DFT results

CrAl4 in I4/m | r2SCAN | universal anisotropy factor AU: 0.76
orthorhombic RuY6S4 in No. 63 | r2SCAN | universal anisotropy factor AU: 0.47
hexagonal Ni3YSi2 in No. 191 | r2SCAN | universal anisotropy factor AU: 0.10
tetragonal CuPdNi2 in No. 123 | r2SCAN | universal anisotropy factor AU: 1.0
tetragonal Al2VNb in No. 123 | r2SCAN | universal anisotropy factor AU: 7.1
tetragonal Ir3RhLa2As4 in No. 115 | r2SCAN | universal anisotropy factor AU: 0.61
Ti5MoGa2 in P-4m2 | r2SCAN | universal anisotropy factor AU: 0.20
tetragonal GaZn4Sr2Si3 in No. 115 | r2SCAN | universal anisotropy factor AU: 0.19
tetragonal Ti5B2Te in No. 140 | r2SCAN | universal anisotropy factor AU: 0.10
orthorhombic Sn3Sc7C2 in No. 65 | r2SCAN | universal anisotropy factor AU: 1.3
monoclinic In2Bi5O12 in No. 12 | r2SCAN | universal anisotropy factor AU: 0.64
SrAu2SiTe4 in I222 | r2SCAN+rVV10 | universal anisotropy factor AU: 2.2
tetragonal Re4Ca11O24 in No. 80 | r2SCAN | universal anisotropy factor AU: 0.50
trigonal IrCrPdO6 in No. 163 | r2SCAN | universal anisotropy factor AU: 0.55
monoclinic FeAg4F8 in No. 12 | r2SCAN+U | universal anisotropy factor AU: 4.1
orthorhombic Ga3AgSc2 in No. 25 | r2SCAN | universal anisotropy factor AU: 0.19
YRhBi2 in I4/mmm | r2SCAN+rVV10 | universal anisotropy factor AU: 0.84
BaPd2Zn2 in Fddd | r2SCAN | universal anisotropy factor AU: 4.4
orthorhombic GaLaN in No. 63 | r2SCAN | universal anisotropy factor AU: 2.9
monoclinic IrRuV2 in No. 11 | r2SCAN | universal anisotropy factor AU: 0.24
monoclinic GaZn3Ba2 in No. 8 | r2SCAN | universal anisotropy factor AU: 2.0
orthorhombic AlCr5Nb6 in No. 71 | r2SCAN | universal anisotropy factor AU: 0.58
SrAgIn6 in P4/mmm | r2SCAN | universal anisotropy factor AU: 0.13
tetragonal Zn3FeTi4 in No. 123 | r2SCAN | universal anisotropy factor AU: 1.6